Computed values

rhombohedral scandium chromite (ScCrO3) (R3c, #161) was studied in r2SCAN+U, where its calculated band gap equals 3.15 eV.